Computed values

Q: What does PW6B95-D3(BJ)//ωB97X-D3(BJ) give for the oxidative addition RhCl(PF3)(g) + HCl(g) → RhHCl2(PF3)(g) (remark: the same calculation in ωB97M-V missed its lab check on activation energies)?
A: The enthalpy barrier at 298 K with respect to the free reactants on the triplet potential energy surface is 25.8 kJ mol⁻¹.

Task: estimate the CCSD(T)//PBE0-D3(BJ) result for the gas-phase reaction ZrCl4 + HF → ZrFCl3 + HCl (remark: not checked against measurements; the reactants first form a complex; the barrier from the reactants' complex may be much higher).
Answer: apparent enthalpy barrier of the single step at 298 K, relative to infinitely separated reactants 5.5 kJ mol⁻¹

Q: What does r2SCAN-D4//PBE0-D3(BJ) give for the gas-phase reaction SnH3(NMe2) → SnH2 + HNMe2 (remark: not checked against measurements)?
A: The enthalpy of activation at 298 K (one step) is 161.1 kJ mol⁻¹.

Q: What does PBE0-D3(BJ)//ωB97X-D3(BJ) give for gas-phase abstraction from Zn(C2H5)2 by atomic hydrogen to form Zn(CH3CH)(C2H5) and H2 (remark: the same calculation in ωB97M-V missed its lab check on activation energies)?
A: The enthalpy of activation at 298 K (doublet pathway, from separated reactants) is 7.6 kJ mol⁻¹.

Q: What does PW6B95-D3(BJ)//ωB97X-D3(BJ) give for the gas-phase reaction Ru(C2H5)Cp(CO)2 + cyclo[NHSiH2NHSiH2] → Ru(cyclo[NSiH2NHSiH2])Cp(CO)2 + C2H6 (second reactant: a molecular model of a silazane ring of two Si; surface modeled: silicon nitride) (remark: not checked against measurements; a structure keeps a stray imaginary mode)?
A: The activation enthalpy at 298 K relative to the separated reactants on the singlet surface is 216.9 kJ mol⁻¹.

Q: What does ωB97M-V//ωB97X-D3(BJ) give for gas-phase abstraction from SiCl(CH3)3 by atomic hydrogen to form Si(CH3)3 and HCl (remark: this method missed its lab check on activation energies)?
A: The enthalpy of activation at 298 K (doublet pathway, from separated reactants) is 84.0 kJ mol⁻¹.

Q: What does PBE0-D3(BJ)//ωB97X-D3(BJ) give for the gas-phase reaction Al(CH3)3 + SiH(NH2)3 → AlH(CH3)2 + Si(CH3)(NH2)3 (second reactant: a molecular model of a hydride on nitride; surface modeled: silicon nitride) (remark: not checked against measurements; another of the model's groups binds in the highest saddle, which may lie too low)?
A: The activation enthalpy at 298 K relative to the separated reactants on the singlet surface is 26.0 kJ mol⁻¹.

Task: estimate the ωB97M(2)//PBE0-D3(BJ) result for the gas-phase reaction SbH2(tBu) → SbH + isobutane (remark: not checked against measurements; the products need a change of spin).
Answer: enthalpy of activation at 298 K (one step) 178.8 kJ mol⁻¹